When V_Co^{0} (next to 4 Co, 4 Cu and 4 Fe) in tetragonal Fe2Co3Cu3 (P4mm, #99) (32 atoms/cell) is calculated with PBEsol, the density of states within about 0.4 eV of the Fermi energy is 0.829 states/eV per atom, the spin polarisation near the Fermi level is -49.87 %, the net μ_spin per cell is 38.03 Bohr magnetons and the highest spin moment of any atom is 2.644 Bohr magnetons.